Computed values

With HSE06 (partly with r2SCAN force constants) + T-matrix and Boltzmann transport, we obtain for germanium substituting for carbon (Ge(C)) in 4H-SiC (4H phase, neutral defects on hexagonal C sites, average over crystal directions) (remark: the same calculation in r2SCAN missed its lab check; rough, as it's largely extrapolated to long waves) a lattice thermal conductivity at 300 K (1e21 defects/cm³) of 74.5 W/(m K). Calculations on polar orthorhombic (Pca21) HfO2 with Gd on 12.5% of the cation sites and compensating vacancies on 3.12% of the O sites (one Hf28Gd4O62 quasi-random supercell as a single-domain (111) film, equibiaxial strain of -2%, Voigt axes set with 1 on the long axis and 3 on the polarization vector counted from the fluorite structure) with r2SCAN (remark: not checked against measurements) yield an elastic constant C11 of 376 GPa, an elastic constant C22 of 397 GPa, an elastic constant C33 of 400 GPa, an elastic constant C23 of 143 GPa, an elastic constant C13 of 134 GPa and an elastic constant C12 of 159 GPa. Calculations on the gas-phase ligand-exchange reaction MoOCl3 + AlI3 → MoOCl2I + AlClI2 with r2SCAN-D4//ωB97X-D3(BJ) (remark: not checked against measurements) yield a reaction enthalpy at 298 K of -20.5 kJ/mol. With transition-state theory on HSE06-D3(BJ)//r2SCAN+rVV10, we obtain for the reaction Si-H* + HfCp(NMe2)3 → Si-Hf(C5H5)(NMe2)2* + HNMe2 (ligand exchange on a hydrogen-ended surface) on Si(100)-(2×1), with one H on each dimer atom (1.18 nm² cell) (remark: not checked against measurements) a log10 of the rate constant of crossing the barrier in s⁻¹ (from the adsorbed state, 100 °C) of 5.5, a log10 of the rate constant of crossing the barrier in s⁻¹ (from the adsorbed state, 200 °C) of 7.0, a log10 of the rate constant of crossing the barrier in s⁻¹ (from the adsorbed state, 300 °C) of 7.9 and a log10 of the rate constant of crossing the barrier in s⁻¹ (from the adsorbed state, 400 °C) of 8.6. Calculations on an antiparallel PtS2 homobilayer with the stacking sequence AbC AcB (stacking written from the bottom layer up, anion sites capitalized, field-effect doping with two symmetric gates, 300 K electronic temperature, no relaxation upon doping) with LDA (remark: not checked against measurements) yield a share of the carriers on layer 1 from the bottom with 0.3×10¹³ electrons per cm² of 0.40, a share of the carriers on layer 2 from the bottom with 0.3×10¹³ electrons per cm² of 0.60, a share of the carriers on layer 1 from the bottom with 1×10¹³ electrons per cm² of 0.40, a share of the carriers on layer 2 from the bottom with 1×10¹³ electrons per cm² of 0.60, a share of the carriers on layer 1 from the bottom with 3×10¹³ electrons per cm² of 0.41 and a share of the carriers on layer 2 from the bottom with 3×10¹³ electrons per cm² of 0.59. With HSE06-D3(BJ)//r2SCAN+rVV10, we obtain for the etch step (*N)2(*NH)Si(OH) + H2O(g) → (*N)2Si(OH)2···*NH2 (H2O adding across the Si-N back bond (to *NH)) on β-Si3N4(0001) slab capped with 6.0 NH2/nm² and 6.0 NH/nm² (1.50 nm² surface cell) (remark: not checked against measurements) an adsorption energy before reaction (negative if bound) of -0.53 eV and a reaction energy (from the separated reactants to the product) of 1.08 eV. Calculations on Ga3Ni2 in P-3m1 with TASK (remark: not checked against measurements) yield a ballistic conductance per area (across the (0001) plane) of 0.459 ×10¹⁵ S/m², a ballistic conductance per area (across the (10-10) plane) of 0.601 ×10¹⁵ S/m², a ballistic conductance per area (across the (11-20) plane) of 0.590 ×10¹⁵ S/m², a ballistic conductance per area (across the (10-11) plane) of 0.569 ×10¹⁵ S/m² and a ballistic conductance per area (mean over all planes) of 0.557 ×10¹⁵ S/m². Calculations on the gas-phase reaction [ZnMe2]2 → 2 ZnMe2 with ωB97M(2)//PBE0-D3(BJ) (remark: not checked against measurements; the dimer is a loose pair) yield a dissociation enthalpy at 298 K of 9.9 kJ/mol.